DFT results

Within r2SCAN meta-GGA, the Σ25 (534)[11-2] symmetric tilt grain boundary in diamond-cubic Si (remark: not checked against measurements) is found to have an interfacial work of separation of 2.45 J m⁻².

Within DFT (PBEsol), the fcc Al(111) / 8 F atoms per nm² / fcc Al(111) junction (listed from the bottom up, close-packed rows parallel, the two leads twinned) (remark: the same calculation in r2SCAN missed its lab check; an idealized interface; the parted faces rebuild) is found to have an interface-stack work of separation, weakest plane of 0.47 J m⁻².

Within RPBE, the CsCl-type RhAl Σ13 (320)[001] symmetric tilt grain boundary (remark: not checked against measurements) is found to have an interfacial work of separation of 2.28 J m⁻².

Within RPBE, the C11b MoSi2(110) homojunction with an interfacial sulfur coverage of 7.1 atoms/nm² (listed from the bottom up, close-packed rows parallel) (remark: the same calculation in r2SCAN missed its lab check; an idealized interface; a small or negative work is unsure) is found to have an interface-stack work of separation, weakest plane of 0.09 J m⁻².

the (-111) twin boundary in monoclinic ZrO2 was studied in HSE06 hybrid DFT (remark: not checked against measurements; may depend on the cell's size), where its interfacial work of separation equals 1.21 J m⁻².

the Σ53 (6-41)[11-2] symmetric tilt grain boundary in CsCl-type IrAl was studied in DFT (PBEsol) (remark: not checked against measurements), where its interfacial work of separation equals 3.23 J m⁻².

the hcp Ru(0001) / 7.3 C atoms per nm² / CsCl-type NiAl(110) junction (listed from the bottom up, matched at 13:7 surface cells, strained by up to 1.1%, close-packed rows parallel) was studied in DFT (PBEsol) (remark: the same calculation in r2SCAN missed its lab check; an idealized interface; the parted faces rebuild; a lower structure may exist), where its interface-stack work of separation, weakest plane equals 3.83 J m⁻².

the Σ59 [11-2](7-13) STGB in FCC Au was studied in DFT (PBEsol) (remark: not checked against measurements; a lower structure may exist), where its interfacial work of separation equals 1.96 J m⁻².

the face-centred cubic Cu(001) / O / face-centred cubic Cu(001) stack with O at 15.6 × 10¹⁴ cm⁻² (listed from the bottom up, close-packed rows parallel) was studied in DFT (PBEsol) (remark: the same calculation in r2SCAN missed its lab check; an idealized interface; the parted faces rebuild; a lower structure may exist), where its interface-stack work of separation, weakest plane equals 0.78 J m⁻².

Within DFT (PBEsol), the (22-47) twin boundary in WC-type TaN (remark: not checked against measurements; a lower structure may exist) is found to have an interfacial work of separation of 4.13 J m⁻².

the (31-42) twinning boundary in the WC-type phase of WC was studied in DFT (PBEsol) (remark: not checked against measurements), where its interfacial work of separation equals 4.99 J m⁻².

Within r2SCAN meta-GGA, a (131) twin boundary in C54-structured TiSi2 (with a the shortest axis and c the longest) (remark: not checked against measurements) is found to have an interfacial work of separation of 3.09 J m⁻².